Computed values

crystal; space group; method; result
Na₂AlCrO₄; P2/m; r²SCAN+U; E_form -2.56 eV per atom
Y₄MgRh₅; P4/mmm; DFT (r2SCAN); "volume-specific absorption cross-section σ_abs/V of a small sphere in H₂O (400–700 nm) 24 μm²/μm³; volume-specific absorption cross-section σ_abs/V of a small sphere in H₂O (700–1350 nm) 5.9 μm²/μm³"
SnNbF₆; C2/m; DFT (r2SCAN); "average Bader charge of Sn 1.74 e; average Bader charge of Nb 2.73 e; average Bader charge of F -0.75 e"
LaNiAgSi₂; P4/nmm; DFT (r2SCAN); "Fermi-level DOS projected onto La 5d orbitals (per eV per La atom) 0.42; Fermi-level DOS projected onto La 4f orbitals (per eV per La atom) 0.067; Fermi-level DOS projected onto Ni 3d orbitals (per eV per Ni atom) 0.29; Fermi-level DOS projected onto Ag 4d orbitals (per eV per Ag atom) 0.072; Fermi-level DOS projected onto Si 3p orbitals (per eV per Si atom) 0.28"